Calculated properties

1. bare Ru(0001) versus methylated amorphous SiO2 (a model of SiOCH), with 2.8 Si-CH3 and 1.4 OH per nm², initial uptake of bis(ethylcyclopentadienyl)ruthenium after the inhibitor bis(dimethylamino)dimethylsilane (100 Pa; a layer with a one-molecule gap in each cell wherever it stays, which leaves SiOCH with none), precursor at 10 Pa: transition-state theory on rev-vdW-DF2//r²SCAN+rVV10 (no better than guessing on published processes) (remark: this method missed its lab check on sticking probabilities; first steps on ideal surfaces, not a film's selectivity; one patch of a glass that a learned potential made; the limits are for a further step that takes 1 s or no time; the slab may have a lower form; this approach missed its lab check on selectivity; uptake on Ru(0001) may be too high; uptake on SiOCH may be too high) lower bound on log10(r_uptake on Ru(0001) / r_uptake on SiOCH) at 150 °C 19.1, upper end of the range of log10(rate on Ru(0001) / rate on SiOCH) for uptake at 150 °C 22.0